Computed values

With r2SCAN+rVV10, we obtain for BaSeS (Cccm) an average Ba Bader charge of 1.47 e, an average Se Bader charge of -0.55 e and an average S Bader charge of -0.92 e. Calculations on Cu8Au2Ga (P-1) with r2SCAN yield an average Cu Bader charge of 0.11 e, an average Au Bader charge of -0.63 e and an average Ga Bader charge of 0.35 e.